DFT results

[HSE06 hybrid DFT] Sr3IrO6 (#12) (remark: doubtful: two programs disagree under PBEsol): formation energy = -2.1 eV per atom
[SevenNet-0 (machine-learned potential)] KLiRhF6 (#149): formation energy = -2.2 eV per atom
[DFT (PBEsol)] Tl6SePo2 (C2/m): formation energy = -0.2 eV per atom
[r2SCAN meta-GGA] Co2Ni3Pt5Cu6 (#1): formation energy = -0.1 eV per atom
[N12] Zr4Pd2Bi3Sb3 (#42) (remark: doubtful: it includes the strain energy of another functional's geometry): formation energy = -0.5 eV per atom
[DFT (PBEsol)] Hg2NI (#194): formation energy = 0.1 eV per atom
[WC] Y6Cu4AgAu (#139): formation energy = -0.3 eV per atom
[vdW-DF3-opt2] CsNaHgF6 (#149) (remark: doubtful: it includes the strain energy of another functional's geometry): formation energy = -1.9 eV per atom
[BEEF-vdW] Hf5MoRu4 (#123) (remark: doubtful: it includes the strain energy of another functional's geometry): formation energy = -0.7 eV per atom
[DFT (PBEsol)] zinc orthosilicate (#164): formation energy = -2.0 eV per atom; vs experiment: Zn2SiO4 (willemite, R-3): formation enthalpy -1645 kJ/mol (298 K)
[DFT (PBEsol)] Ti2Ta2Ru3Cu (#160): formation energy = -0.4 eV per atom
[DFT (PBEsol)] ordered ZrIn0.5Al0.5 (#139): formation energy = -0.4 eV per atom
[MACE-MPA-0 (machine-learned potential)] BaSrHf2O6 (Pm): formation energy = -3.4 eV per atom
[DFT (PBEsol)] Ba6Zn6Ge3Sn2Si (P-62m): formation energy = -0.5 eV per atom
[DFT (PBEsol)] CsRb2Ag3P2 (#166): formation energy = -0.3 eV per atom
[r2SCAN+SOC] LaPd3In2 (#194) (remark: doubtful: it includes the strain energy of another functional's geometry): formation energy = -0.8 eV per atom